{"compound": "Hf2PtS6", "space_group": "C2/m, No. 12", "system": "at a pressure of 6 GPa", "method": "r2SCAN+D3(BJ)", "V/N [A^3/atom]": 19.1}
{"compound": "Li3VO4", "space_group": "C2/m", "method": "PBEsol", "enthalpy of formation [eV atom⁻¹]": -2.29}
{"compound": "HfFePd6", "space_group": "P4/mmm, No. 123", "system": "-0.8% isotropic strain within the (001) plane", "method": "rMS-RPBEl", "density of states N(E) averaged over approximately EF ± 0.2 eV [states/eV per atom]": 0.468, "spin polarization near the Fermi level [%]": -14.25, "max. atomic spin moment ms [Bohr magnetons]": 3.502}
{"compound": "Fe3GaN", "space_group": "Cmcm, No. 63", "system": "+1% isotropic strain within the (001) plane", "method": "PET-OMat-S (machine-learned potential)", "strain energy [meV atom⁻¹]": 1.559, "mean in-plane stress σ∥ (positive = tensile) [GPa]": 2.230}
{"compound": "ReIr3", "space_group": "P6_3/mmc, No. 194", "method": "r2SCAN", "remark": "doubtful", "density of states N(E) averaged over approximately EF ± 0.2 eV [states/eV per atom]": 0.779}
{"compound": "AlSiTe3", "space_group": "C2/m", "method": "r2SCAN+D3(BJ)", "V/N [A^3/atom]": 29.1}
{"compound": "PtCo3Ni", "space_group": "R3m, No. 160", "system": "-0.75% axial strain in the [010] direction", "method": "r2SCAN", "magnetic moment per atom [μB per atom]": 1.31}
{"compound": "ordered Cd0.125Hg0.375Mg0.5S0.25Se0.75", "space_group": "Cm, No. 8", "method": "r2SCAN", "V/N [A^3/atom]": 26.9}
{"compound": "RbLi2CrO4", "space_group": "I-42m", "system": "spins alternating (110) planes", "method": "PBEsol", "V/N [A^3/atom]": 13.0}
{"compound": "In2AsAl2P5", "space_group": "I-4m2", "method": "r2SCAN", "density of states N(E) averaged over approximately EF ± 0.2 eV [states/eV per atom]": 0.089}
{"compound": "MgAg2ZrSe4", "space_group": "I-4", "method": "HSE06", "enthalpy of formation [eV atom⁻¹]": -0.92}
{"compound": "NaAc2RuSe6", "space_group": "Fm-3m", "method": "MS1", "remark": "not the ground state", "enthalpy of formation [eV atom⁻¹]": -0.95}
{"compound": "Ru4NiAl5", "space_group": "C2/m", "system": "-3% uniaxial strain along [010]", "method": "r2SCAN", "a-axis lattice constant [angstrom]": 12.69, "b [angstrom]": 4.062, "c lattice constant [angstrom]": 5.161, "crystal density [g/cm3]": 7.763, "mean nearest-neighbor separation [angstrom]": 2.514, "distance from aluminum to the closest atom in its first coordination shell [angstrom]": 2.493}
{"compound": "MgY5Mn3Ni3", "space_group": "Imm2, No. 44", "method": "HISS", "magnetic moment per atom [μB per atom]": 1.17}
{"compound": "indium(I) selenide (In2Se)", "space_group": "Pn-3m, No. 224", "method": "HSE06", "V/N [A^3/atom]": 54.8}
{"compound": "NbRu5PtAl5", "space_group": "I-4m2, No. 119", "method": "PBEsol", "enthalpy of formation [eV atom⁻¹]": -0.75}